Computed values

monoclinic bismuth tantalum fluoride (BiTaF₆) (space group C2/m) was studied in r²SCAN+rVV10, where its frequency of ²⁰⁹Bi's highest NQR line equals 370.2 MHz.
Within r²SCAN+rVV10, rhombohedral Cs₅AuBi₂ intermetallic (space group R3̄m) is found to have a frequency of ²⁰⁹Bi's highest NQR line of 52.9 MHz.
Within r²SCAN+D4, BiAuBr6 (space group C2/c) is found to have a frequency of ²⁰⁹Bi's highest NQR line of 60.0 MHz.
Cs4Au2BiP (space group Amm2) was studied in r²SCAN+rVV10, where its frequency of ²⁰⁹Bi's highest NQR line equals 63.1 MHz.
BiZrCl6 (space group I4/m) was studied in r²SCAN+D4, where its frequency of ²⁰⁹Bi's highest NQR line equals 238.1 MHz.
Within r²SCAN+rVV10, tetragonal lithium barium bismuth telluride (Li₄BaBi₂Te) (space group P4/mmm) is found to have a frequency of ²⁰⁹Bi's highest NQR line of 183.22 MHz.